Calculated properties

Within PBEsol ΔSCF on HSE06 geometries, a Ga atom (bonded to 3 O at 1.84 to 1.97 Å; 1.5 Å from the defect's centre; 3.8 Å into the amorphous InGaZn4O7 from the interface) at an O vacancy (charge 0; 2.7 Å into the amorphous InGaZn4O7 from the interface) in a stack of amorphous HfO2 on amorphous InGaZn4O7 (remark: atoms' shifts narrowly missed their lab check; one small model of the interface) is found to have a Ga 2p chemical shift from the average binding energy in the bulk-like region of the amorphous InGaZn4O7 in the absence of the defect of -0.32 eV, a Ga 2p initial-state shift with respect to the average binding energy in the interior of the amorphous InGaZn4O7 without the defect of 0.39 eV and a final-state shift ΔEFS(Ga 2p) vs. the mean line inside a-InGaZn4O7 without the defect of -0.71 eV.
CH4 adsorbed on GaN(0001), with three F for every four top Ga atoms (coverage 0.95 per nm², intact) was studied in r2SCAN+rVV10 (remark: not checked against measurements; the slab has an unscreened polarization field; a bond of the surface opens), where its adsorption energy, negative when adsorption is favourable equals -0.30 eV.
K_Ru substitutional defect in amorphous Ru37Ta37N26 (mean over sites) was studied in r²SCAN (remark: not checked against measurements; a learned potential made the glass; some hops differ from the host atom's; only 1 site gave a value; sites were chosen for an easy hop of the host's atom), where its vacancy binding energy, Eb, with a neighbouring Ru vacancy (positive if attractive) equals 0.81 eV.
Within r2SCAN+rVV10, o-ZrO2 (Pca2_1) anion-codoped with N (3.12% of the anion sites) and Cl (3.12% of the anion sites) (stress-free, Zr32O60N2Cl2 cell, single domain, axis 1 the long one and 3 along the polarization as counted from fluorite) is found to have a clamped-ion piezoelectric stress constant e33 of 0.61 C/m2, an internal-strain part of the piezoelectric stress constant e33 of -2.18 C/m2 and a C33 at fixed internal atomic coordinates of 409 GPa.
Ti on Hf's site near the interface of monoclinic HfO2(001) on amorphous SiO2 (0.8 Å into the monoclinic HfO2 from interface 2, at a site bonded to 7 O) was studied in HSE06 (remark: one site in one model; a lower electronic state wasn't relaxed; this method missed its lab check), where its Hubbard U of the defect level, U_eff, with q = -1 as the middle charge state equals 1.82 eV.
interstitial H near the interface of orthorhombic HfO2(100) on amorphous Al2O3 (3.5 Å into the amorphous Al2O3 from interface 1, bonded to 1 O at charge +1, bonded to 2 Al at charge -1) was studied in TASK (remark: one site in one model; a metastable level in HSE06; the same calculation in HSE06 missed its lab check), where its Et − EV (0/-1, o-HfO2) equals 1.67 eV.
wurtzite GaN co-doped with Mg (25% of cation sites) and Ge (25% of cation sites) (stress-free, one quasi-random Ga24Mg12Ge12N48 cell, uniform polarization reversal through the layered hexagonal structure) was studied in r2SCAN+rVV10, where its V/N_cation at the transition state equals 22.15 Å³, its transition-state c/a ratio equals 1.346 and its computed Eg (at the transition state) equals 1.13 eV.
Within LAK on r2SCAN geometries, an In atom (bonded to 5 O; 3.75 Å from the defect) at an O vacancy holding one H (charge -1; as H on metal; the missing O was bonded to 3 In and 1 Ga; nearest metals Ga at 1.8 Å, In at 2.2 Å, In at 2.4 Å, In at 2.7 Å and Ga at 2.8 Å) in amorphous ternary oxide containing indium and gallium in a mole ratio of 1 to 2 (remark: such values missed their lab check, which had only other elements; a learned potential made the glass; metals trap two of the electrons, and in HSE06 such forms are almost never as stable as charge +1; includes a lasting rearrangement of the glass) is found to have a quadrupole coupling constant C_Q of ¹¹⁵In of 206 MHz.
Within harmonic transition-state theory on RPBE//rev-vdW-DF2, the surface reaction Si2Cl6(a) → 2 SiCl3(a) on Si-terminated NbSi2 (10-12) precovered with 5.2 Br per square nanometre (1.53 nm² cell) (remark: the barrier may be too low, as DFT didn't follow the whole path; may be too fast, as any rise to the separated fragments isn't counted) is found to have a log10 of the probability of reaction per impinging gas molecule at 300 °C, provided the layer does not block it of -25.9.
Ar at a vacancy trap on the Ru sublattice of RuO2 (P4_2/mnm, no. 136) (Ar next to 6 O, including the vacancy's formation, Ar taken from Ar gas, removed Ru referred to the pure element) was studied in PBEsol on rescaled r2SCAN geometries (remark: not checked against measurements; run without spin, though r2SCAN would give the crystal moments), where its dissolution energy neglecting zero-point vibrations equals 6.45 eV and its energy of dissolution (r2SCAN ZPVE included) equals 6.50 eV.
Within HSE06, Be on Si's site in 4H-SiC (P63mc) (4H polytype, charge 0, spin 1, on the hexagonal site of Si, about Cs symmetry, nucleus: Si with 4 C at 1.87 to 1.90 Å, 1.87 Å from the atom with the most spin, mean of 2 alike, the lower in isotropic coupling's size of 2 such) (remark: the isotropic part lacks core polarization) is found to have a ²⁹Si Fermi contact term of 10.3 MHz and an axial component b of the ²⁹Si hyperfine tensor (A∥ = a + 2b) of -0.85 MHz.
Al on Ga's site next to a vacancy of O in beta-Ga2O3 (C2/m) (on the Ga site with 6 O neighbours at a mean 2.00 Å and the O site with 3 Ga neighbours at a mean 1.87 Å, net spin 1 μB at charge +1 and 0 μB at charge 0, in a metastable form at charge +1) was studied in r²SCAN (remark: one charge is never the lowest (negative U); the pair isn't bound at some charges; the host also self-traps holes; such energies were too low in their lab check), where its vertical PL energy, valence band hole captured by the defect at q = 0 equals 0.08 eV and its vertical photoionization energy for hole emission from charge state +1 equals 2.46 eV.
A nearest-neighbor Be_Al–Y_Al pair in wurtzite AlN (charge -1, atom: Y with 5 N at 2.13 to 2.75 Å, part of the defect) was studied in r²SCAN, where its net Bader charge on Y in the ground state equals 1.95 e.
The reaction N-SiHCl2* + NH2 → N-SiCl2* + NH3 (hydrogen abstraction by a radical; following N-H* + SiHCl3 → N-SiHCl2* + HCl; the grafted Si is bonded to one NH of the surface) on β-Si3N4(0001) slab with 6.0 NH2 and 6.0 NH surface sites per nm² (1.50 nm² cell) was studied in rev-vdW-DF2//r2SCAN+rVV10 (remark: not checked against measurements), where its activation energy from the adsorbed state equals -0.03 eV, its E(TS) − E(separated reactants) equals -0.28 eV, its back-reaction barrier from the surface-bound products equals 0.96 eV and its effective activation barrier E_eff (maximum height of any state above any preceding state, desorption included) equals 0.24 eV.
monoclinic ZrO2 (P21/c) alloyed with Ge and Ce at 3.12% and 3.12% of the metal sites, respectively (stress-free, one quasi-random Zr30GeCeO64 cell) was studied in PBEsol (remark: not checked against measurements), where its shortest axis of the pseudocubic unit cell equals 5.137 Å, its second-longest pseudocubic lattice parameter equals 5.189 Å and its longest edge of the pseudocubic cell equals 5.330 Å.
Within LAK on r2SCAN geometries, an In atom (bonded to 5 O; 2.85 Å from the defect) at an O vacancy with one H 2.6 Å away (charge -1; as H on metal; the missing O was bonded to 3 In; the metals nearest to the vacant site are In at 1.6 Å, In at 2.2 Å, In at 2.5 Å, In at 2.8 Å and Ga at 3.0 Å) in amorphous In-Ga oxide (In:Ga = 3:1) (remark: such values missed their lab check, which had only other elements; a learned potential made the glass; it may ionize in a larger cell; metals trap two of the electrons, and in HSE06 such forms are almost never as stable as charge +1; the sign means little, as η is near 1) is found to have a quadrupole coupling constant C_Q of ¹¹⁵In of -184 MHz.
Interstitial Au in monoclinic As2Se3 (P21/c) (in the growth that favours it most, with chemical potentials relative to the elements of -0.04 eV for Au) was studied in r2SCAN+rVV10 with HSE06 band edges (remark: a lower state may be missing; an unsure finite-size correction; not checked against measurements), where its defect formation energy ΔHD,q (q = +3, EF = EV) equals -0.33 eV.
Within HSE06 (partly with r2SCAN force constants) + T-matrix and Boltzmann transport, a Fe_Al center in sapphire (Al2O3) (charge +1, 2 unpaired electrons, no free-carrier scattering, 1e20 defects/cm³) (remark: the same calculation in r2SCAN missed its lab check on dopants that give free carriers; the defect's scattering is probably a little low; leaves out scattering by the defect's spin or reorientation; the change in the bonds probably reaches beyond the atoms calculated) is found to have a κ_lat perpendicular to c at room temperature of 32.4 W/(m·K) and a phonon thermal conductivity parallel to the c-axis at room temperature of 34.1 W/(m·K).
Within r2SCAN on HSE06 geometries, a nearest-neighbor Al_Zr–N_O pair in ordered Hf0.5Zr0.5O2 (Pc, no. 7) (polar orthorhombic phase, Hf and Zr in alternate (001) planes, charge +1, spin 1/2, on the O site with 1 Hf and 2 Zr at a mean 2.11 Å, about C1 symmetry, nucleus: Zr with 7 O at 2.09 to 2.31 Å, 3.13 Å from the atom with the most spin) (remark: the isotropic part lacks core polarization; in a test radical the isotropic part was over 25% off the all-electron value) is found to have a ⁹¹Zr dipolar hyperfine term T (A∥ = a_iso + 2T) of -2.32 MHz.
An added C atom in CoSi2 (Fm-3m, no. 225) (having taken the site of one Co, which it pushed off) was studied in RPBE + defect scattering theory (remark: not checked against measurements; less reliable, as a host atom has left its site; another form may be the real one; probably only metastable against splitting into two defects), where its residual resistivity per atomic percent in the dilute limit equals 20.8 μΩ cm per at.%.
Within PBEsol ΔSCF on r2SCAN geometries, a nearest-neighbor La_Zr–F_i pair in monoclinic ZrO2 (P2_1/c, no. 14) (charge -2, atom: Zr with 7 O at 2.01 to 2.32 Å and 1 F at 2.25 Å, 2.3 Å from the defect) (remark: such values missed their lab check, which had only other elements) is found to have a Zr 3d core-level shift relative to the perfect crystal of -0.35 eV.
Within PBEsol, copper atoms randomly occupying rhodium lattice sites in Rh (Fm-3m, no. 225) (5.8 per 100 lattice sites) is found to have a typical Cu–Cu nearest-neighbor distance of 3.37 Å, a typical interatomic distance from copper to the closest rhodium atom of 2.65 Å and a typical Rh–Rh nearest-neighbor distance of 2.65 Å.
An Al_i center in ordered Mg0.75Cd0.25Te (P-43m, no. 215) (an ordered alloy) was studied in r2SCAN+rVV10 with HSE06 band edges (remark: a lower state may be missing; an unsure finite-size correction), where its ZPL energy for electron capture by the +3 charge state equals 1.50 eV, its lattice reorganization energy λ (e⁻ capture, initial q = +3) equals 0.37 eV, its average phonon energy for electron capture in charge state +3 equals 14 meV, its lower bound on the Huang–Rhys factor S for electron capture in charge state +3 equals 27.6, its classical barrier for nonradiative electron capture in the +3 charge state equals 0.84 eV and its free-to-bound emission linewidth at room temperature (electron capture in charge state +3) equals 0.33 eV.
Within DD-r2SCAN, a nearest-neighbor Hf_La–Y_La pair in hexagonal La2O3 (in its lowest form at each charge) (remark: not checked against measurements) is found to have a lowest eigenvalue of the elastic dipole tensor in charge state +1, with the Fermi level at the VBM (positive for lattice expansion) of -15.2 eV, an elastic dipole tensor, middle principal component, q = +1, EF at VBM, positive if the defect expands the lattice of -13.8 eV and a maximum eigenvalue of the elastic dipole tensor Pij for q = +1 and EF = E_VBM (positive = expansive) of -4.0 eV.
A Ga atom (neighbours O at 1.82, 1.83 and 1.86 Å; H at 1.63 Å; nearest metal Zn at 2.96 Å; 1.63 Å from the defect) at an O vacancy holding two H (charge 0; as two H on metals; the missing O was bonded to 1 In, 1 Ga and 1 Zn; nearest metals Ga at 1.7 Å, Zn at 2.1 Å, In at 2.2 Å, Zn at 3.4 Å and Ga at 3.5 Å) in amorphous In-Ga-Zn-O (In:Ga:Zn = 2:1:2) was studied in HSE06 on r2SCAN geometries (remark: such values missed their lab check; a learned potential made the glass), where its C_Q(⁷¹Ga) equals -10.2 MHz and its electric-field-gradient (EFG) asymmetry η equals 0.67.
The etch step (*O)2Si(OH)2 + H2O(g) + H2O(g) → (*O)Si(OH)3 + *OH + H2O(g) (H2O breaking the Si-O back bond, with a second H2O as the proton's relay; once the site has reacted with 1 H2O) on amorphous SiO2 with 1.4 free OH per nm² (at the Si that starts bonded to O at 1.61, O at 1.62, O at 1.63 and O at 1.63 Å, whose 1.63 Å bond breaks, 1.45 nm² cell) was studied in RPBE//r2SCAN+rVV10 (remark: r2SCAN+rVV10 missed its lab check on barriers; one patch of a glass that a learned potential made; one site of one small amorphous model; the barrier may be largely the molecule's release from another site; the surface is metastable, as it has a lower form), where its activation energy from the adsorbed state equals 0.70 eV, its ΔE‡ measured from the separated reactants equals 0.63 eV and its energy barrier for the back reaction from the adsorbed product complex equals 0.49 eV.
WO2Cl2 adsorbed on Si-terminated tetragonal WSi2(112) precovered with 4.0 N(CH3)2 per nm² (1.24 nm² cell) was studied in optB88-vdW//rev-vdW-DF2 (remark: the same calculation in rev-vdW-DF2 missed its lab check on clean surfaces; the surface itself rearranges; the layer rearranges into a higher form than its reference, and a lower one may exist), where its surface binding energy of the adsorbate, Eb (negative if bound) equals -1.62 eV.
Al(CH3CH(CH2)CH3)I adsorbed on Al/Cu-terminated θ-CuAl2(101) was studied in rev-vdW-DF2 (remark: this method missed its lab check), where its ΔEf [Al(s), CH4(g), HI(g), H2(g) reference] equals 0.35 eV.
gaseous WO2(NH2) (name: amidodioxotungsten) was studied in binary-encounter-Bethe (BEB) theory on G0W0 levels//ωB97X-D3(BJ) (remark: not checked against measurements), where its peak electron-impact TICS equals 10.6 Å² and its electron energy at the ionization cross section maximum equals 84 eV.
Within HSE06 on r2SCAN geometries, a Zn atom (bonded to 4 O; 3.88 Å from the defect) at interstitial H (charge +1; as a hydroxyl; nearest metals Ga at 2.2 Å, Zn at 2.3 Å, Zn at 2.3 Å, Zn at 2.7 Å and Zn at 2.8 Å) in amorphous In-Ga-Zn-O (In:Ga:Zn = 1:3:6) (remark: such values missed their lab check; a learned potential made the glass; includes a lasting rearrangement of the glass) is found to have a ⁶⁷Zn quadrupole coupling constant (C_Q) of 40.0 MHz.
Within HSE06//r2SCAN+rVV10, the removal of one surface atom as Ge(g) on O adsorbed at 7.2 per nm² on H-terminated Ge(111) (one H on each top Ge) (1.25 nm² cell) (remark: not checked against measurements; an upper bound) is found to have a lowest removal energy found among the sites, with any ligands supplied by the surface of 5.71 eV.
An O atom (bonded to 3 In and 1 Zn; 2.60 Å from the defect) at an O vacancy (charge +2; the missing O was bonded to 4 In and 1 Zn; nearest metals Zn at 2.3 Å, In at 2.4 Å, In at 2.4 Å, In at 2.5 Å and In at 2.8 Å) in amorphous ternary oxide containing indium and zinc in a mole ratio of 2 to 1 was studied in r²SCAN (remark: such values missed their lab check; a learned potential made the glass; includes a lasting rearrangement of the glass), where its nuclear quadrupole coupling constant C_Q of ¹⁷O equals -1.22 MHz and its electric-field-gradient (EFG) asymmetry η equals 0.60.